Calculated properties

monoclinic CuNiGe3O8 (Cm), biaxial ε_∥ = -2.25%, (100) plane; HSE06; frequency of the lowest Γ-point optical mode (negative values denote imaginary frequencies): 159.7 cm^-1
cubic In4BiSb3 (P-43m), uniaxial strain ∥ [001]: +0.8%; MACE-MPA-0 (machine-learned potential); frequency of the lowest Γ-point optical mode (negative values denote imaginary frequencies): 37.39 cm^-1
Ti3CuAl2 (P3m1); OFR2; computed band gap: 0.00 eV
rhombohedral CuSn2Sb (R3m), at the lattice parameters of AuSn2Sb; r2SCAN; mean distance to the closest neighbouring atom: 2.780 Å; average of the 6 shortest interatomic distances from the Cu site: 2.741 Å